First-principles data

crystal, symmetry, functional, result
SrCrFeP2, "I-4m2, tetragonal", r2SCAN meta-GGA, μ_Cr 2.70 Bohr magnetons; μ_Fe -2.82 Bohr magnetons; μ_P -0.09 Bohr magnetons
LiY2Ti2O5S2, "Immm, orthorhombic", r2SCAN meta-GGA, μ_Ti 0.27 Bohr magnetons
NiPd3, "Cmcm, orthorhombic", r2SCAN meta-GGA, μ_Ni 1.19 Bohr magnetons
Mn2PtZn, "F-43m, cubic", r2SCAN meta-GGA, μ_Pt 0.10 Bohr magnetons
NH4VP2O7, "P21/c, monoclinic", r2SCAN+U, μ_V 1.54 Bohr magnetons
K2Pu2F7, "Cmmm, orthorhombic", r2SCAN meta-GGA, μ_Pu 4.78 Bohr magnetons
Rb3Na3MnBr8, R-3m, r2SCAN+U+rVV10, μ_Mn 4.60 Bohr magnetons
TaNb14Fe, "P4/mmm, tetragonal", r2SCAN meta-GGA, μ_Fe 2.41 Bohr magnetons
Mn3RhSe6, "R3, rhombohedral", r2SCAN meta-GGA, μ_Rh 0.11 Bohr magnetons
BaSr12, I4/m, r2SCAN meta-GGA, μ_Ba 0.03 Bohr magnetons
EuLuPd2, "P4/mmm, tetragonal", r2SCAN meta-GGA, μ_Eu 6.85 Bohr magnetons
MgMn2Te4, "Fd-3m, cubic", r2SCAN+rVV10, μ_Mg 0.03 Bohr magnetons; μ_Mn 4.13 Bohr magnetons; μ_Te -0.12 Bohr magnetons
Na8CmO6, "P-1, triclinic", r2SCAN meta-GGA, local magnetic moment on Cm 5.64 Bohr magnetons
CuHgZnF6, "C2/c, monoclinic", r2SCAN+U, μ_Cu 0.80 Bohr magnetons
Zr3Ti2Zn3, "Immm, orthorhombic", r2SCAN meta-GGA, μ_Ti 0.57 Bohr magnetons
CuNi5S8, F-43m, r2SCAN meta-GGA, μ_Cu -0.05 Bohr magnetons
Cr2MnCo, Pmmm, r2SCAN meta-GGA, μ_Mn 3.26 Bohr magnetons; μ_Co 1.26 Bohr magnetons
TlCu2SnF8, "P-1, triclinic", r2SCAN meta-GGA, μ_Cu 0.42 Bohr magnetons
Ti4Nb2In, "C2/m, monoclinic", r2SCAN meta-GGA, μ_Nb -0.11 Bohr magnetons; μ_In -0.05 Bohr magnetons
Rb4Ce3UTe8, "R-3m, rhombohedral", r2SCAN+rVV10, μ_Ce 1.05 Bohr magnetons; μ_U 2.81 Bohr magnetons
LiTlMoF6, "C2, monoclinic", r2SCAN+U, μ_Mo 1.09 Bohr magnetons
MnTiSe4, C2/m, r2SCAN+rVV10, μ_Mn 3.26 Bohr magnetons; μ_Ti 0.09 Bohr magnetons
InGaPaCl6, P-31c, r2SCAN+rVV10, μ_Pa 0.93 Bohr magnetons
CsNiCoCl6, "P312, trigonal", r2SCAN+U+rVV10, μ_Ni 1.67 Bohr magnetons; μ_Cl 0.04 Bohr magnetons